DFT results

H2MnFeO4 (Pmc21), at 6 GPa / DFT-PBEsol / average DOS within approximately ±0.4 eV of the Fermi level: 0.410 states/eV per atom / spin polarization around the Fermi energy: -33.51 % / maximum site-projected spin moment: 3.395 μ_B
delta-MoN (P6$_{3}$mc, #186), +1.5% (0001) biaxial strain / DFT-r2SCAN / average DOS within approximately ±0.4 eV of the Fermi level: 0.356 states/eV per atom / strain energy: 8.176 meV/atom / average in-plane stress (tensile positive): 8.491 GPa
Pt$_{3}$NbS$_{4}$Se$_{4}$ (P3m1, #156) / DFT-r2SCAN / average DOS within approximately ±0.4 eV of the Fermi level: 0.568 states/eV per atom
magnetite (Fe$_{3}$O$_{4}$) / DFT-PBE / average DOS within approximately ±0.4 eV of the Fermi level: 0.475 states/eV per atom / spin polarization around the Fermi energy: -72.59 % / maximum site-projected spin moment: 3.392 μ_B; vs experimental value: ordered moment = 3.6 μB (single crystal, for Fe, 298 K, B (octahedral) site, possibly 1.2% Ti, room temperature uncertain)
Cu4Ga2O7 (P63/mmc) / PBE+D4+U / average DOS within approximately ±0.4 eV of the Fermi level: 0.435 states/eV per atom / spin polarization around the Fermi energy: -80.61 % / maximum site-projected spin moment: 0.556 μ_B
Sn$_{3}$MoS$_{2}$Se$_{6}$ (P3m1, #156) / DFT (LDA) / average DOS within approximately ±0.4 eV of the Fermi level: 0.426 states/eV per atom
MoCrO$_{4}$ (Cmm2, #35) / DFT-PBE / average DOS within approximately ±0.4 eV of the Fermi level: 0.283 states/eV per atom / maximum site-projected spin moment: 2.537 μ_B
Al$_{8}$C$_{3}$Si$_{3}$ (Cm, #8), (001) in-plane biaxial strain of +3%, no out-of-plane cell relaxation / DFT-PBEsol / average DOS within approximately ±0.4 eV of the Fermi level: 0.221 states/eV per atom / average in-plane stress (tensile positive): 5.682 GPa
Ti$_{4}$S$_{3}$Se$_{4}$Te (P3m1, #156) / rev-vdW-DF2 / average DOS within approximately ±0.4 eV of the Fermi level: 0.489 states/eV per atom
TiSnSe$_{4}$ (Imma, #74) / PBE+rVV10L / average DOS within approximately ±0.4 eV of the Fermi level: 0.380 states/eV per atom
RuCuAl$_{4}$ (P2$_{1}$/m, #11) / WC / average DOS within approximately ±0.4 eV of the Fermi level: 0.408 states/eV per atom
ScAsGa$_{4}$Al$_{2}$N$_{8}$ (I$\bar{4}$m2, #119) / DFT-PBEsol / average DOS within approximately ±0.4 eV of the Fermi level: 0.083 states/eV per atom
TaNb$_{2}$N$_{3}$ (Pmn2$_{1}$, #31), +0.8% (001) biaxial strain / DFT-PBE / average DOS within approximately ±0.4 eV of the Fermi level: 0.101 states/eV per atom / strain energy: 3.034 meV/atom / average in-plane stress (tensile positive): 5.621 GPa
La4PdNiO8 (C2/m), at 1.5 GPa / DFT-PBE (remark: not the ground state) / average DOS within approximately ±0.4 eV of the Fermi level: 0.148 states/eV per atom / spin polarization around the Fermi energy: -11.26 % / maximum site-projected spin moment: 1.175 μ_B
Ga3ScB2N6 (P3m1) / rev-vdW-DF2 / average DOS within approximately ±0.4 eV of the Fermi level: 0.253 states/eV per atom
ordered W$_{0.375}$Mo$_{0.625}$N (P$\bar{3}$m1, #164), under 3 GPa pressure / DFT-PBEsol / average DOS within approximately ±0.4 eV of the Fermi level: 0.371 states/eV per atom